We ran DFT (r2SCAN) on a neutral Sr vacancy (VSr) (8-fold site) in Sr2Ti2O5 (P4/mmm) (36 atoms per supercell, pure elements as reference) and found that its defect formation enthalpy ΔHf is 3.55 eV.

When a neutral Ag vacancy (VAg) in AgAuSn (F-43m) (24 atoms per supercell, pure elements as reference) is calculated with PET-OMAD-S (machine-learned potential), the defect formation enthalpy ΔHf is 0.46 eV.

When a neutral In vacancy (site 6 of 8) in In8P5As3 (P3m1) (48-atom cell, from the pure elements) is calculated with hybrid DFT (HSE06) (remark: doubtful: it includes the strain energy of another functional's geometry), the defect formation enthalpy ΔHf is 4.94 eV.

When a neutral Cl vacancy (VCl) (site 4 of 5) in Li4CuCl5 (R3m) (40 atoms per supercell, pure elements as reference) is calculated with PET-OMat-S (machine-learned potential), the defect formation enthalpy ΔHf is 4.69 eV.

When a neutral Zr-on-Mg antisite (site 1 of 2) in Mg4ZrNb3N8 (R-3m) (32-atom cell, from the pure elements) is calculated with PET-MAD-S 1.6 (machine-learned potential), the defect formation enthalpy ΔHf is -1.45 eV.

We ran MACE-MPA-0 (machine-learned potential) on neutral interstitial Zr (Zr_{i}) in Zr2S3 (P-31c) (supercell of 40 atoms, under zirconium-rich conditions) and found that its defect formation enthalpy ΔHf is -1.24 eV.

We ran MACE-MPA-0+D3(BJ) (machine-learned potential) on a neutral As vacancy (VAs) (site 4 of 5) in GaAl7P3As5 (Pm) (32 atoms per supercell, pure elements as reference) and found that its defect formation enthalpy ΔHf is 3.39 eV.

When a neutral Zr vacancy (VZr) in Mg3Hf3Zr (P6_3/m) (28 atoms per supercell, pure elements as reference) is calculated with PET-OMAD-S (machine-learned potential), the defect formation enthalpy ΔHf is 2.31 eV.

When a neutral Ni vacancy (VNi) in KNa2NiO2 (I4/mmm) (30 atoms per supercell, pure elements as reference) is calculated with DFT (r2SCAN) (remark: doubtful: the cells may be in different spin or electronic states, so their differences needn't come from the stated change), the defect formation enthalpy ΔHf is 0.34 eV.

When a neutral Sn-on-Se antisite defect (SnSe) (site 1 of 4) in SnPtSe4 (P-3m1) (48 atoms per supercell, pure elements as reference) is calculated with rVV10, the defect formation enthalpy ΔHf is 0.05 eV.

We ran DFT (r2SCAN) on neutral interstitial Ni (Ni_{i}) in fcc Ni (27 atoms per supercell, pure elements as reference) (remark: doubtful: two programs disagree under PBEsol) and found that its defect formation enthalpy ΔHf is 5.93 eV.

When a neutral Cd vacancy in CdO (Pm-3n) (24-atom cell, Cd-rich) is calculated with revTPSS, the defect formation enthalpy ΔHf is 4.59 eV.

We ran r2SCAN+rVV10 on a neutral H interstitial in Cs2LiPO4 (Cmc21) (32-atom cell, from the pure elements) (remark: doubtful: it includes the strain energy of another functional's geometry) and found that its defect formation enthalpy ΔHf is 3.38 eV.

We ran DFT-PBEsol on a neutral Cd vacancy (VCd) (site 5 of 5) in PbCd5S2Se4 (Cm) (36 atoms per supercell, pure elements as reference) and found that its defect formation enthalpy ΔHf is 2.57 eV.

When a neutral Sb-on-Pd antisite (site 1 of 3) in Sr2Pd4As3Sb (P-4m2) (30-atom cell, from the pure elements) is calculated with DFT-PBEsol, the defect formation enthalpy ΔHf is 1.41 eV.

When a neutral Ga-on-Sb antisite defect (GaSb) in RbGaSbH (P3m1) (36 atoms per supercell, pure elements as reference) is calculated with MS0 (remark: doubtful: it includes the strain energy of another functional's geometry), the defect formation enthalpy ΔHf is 1.56 eV.

When a neutral Mg vacancy (6-fold site) in BaMg2 (P63/mmc) (36-atom cell, Ba-rich) is calculated with DFT-PBEsol, the defect formation enthalpy ΔHf is 0.84 eV.

We ran DFT-PBEsol on neutral interstitial B (B_{i}) in NaSr4B3N6 (Im-3m) (28 atoms per supercell, pure elements as reference) and found that its defect formation enthalpy ΔHf is 3.23 eV.

When a neutral Ir vacancy (VIr) in Ca2IrB (R3m) (28 atoms per supercell, pure elements as reference) is calculated with LAK (remark: doubtful: it includes the strain energy of another functional's geometry), the defect formation enthalpy ΔHf is 2.82 eV.

We ran DFT-PBEsol on a neutral Sn-on-Ta antisite (site 2 of 2) in Ta3Sn (P4/mmm) (32-atom cell, Ta-rich) and found that its defect formation enthalpy ΔHf is 0.74 eV.

We ran DFT (r2SCAN) on a neutral Na interstitial in KNa2Ag3P2 (R-3m) (32-atom cell, from the pure elements) and found that its defect formation enthalpy ΔHf is 1.16 eV.

When neutral interstitial Ba (Ba_{i}) in Ba2CaAu3Sn4 (P-4m2) (30 atoms per supercell, pure elements as reference) is calculated with MACE-MPA-0 (machine-learned potential), the defect formation enthalpy ΔHf is 0.82 eV.

When a neutral Y vacancy (3-fold site) in Y3Si (Pnma) (32-atom cell, Y-rich) is calculated with PET-OMAD-S (machine-learned potential), the defect formation enthalpy ΔHf is 2.08 eV.

When a neutral S vacancy (VS) in LaSF (P6_3/mmc) (24 atoms per supercell, pure elements as reference) is calculated with SevenNet-0 (machine-learned potential), the defect formation enthalpy ΔHf is 3.52 eV.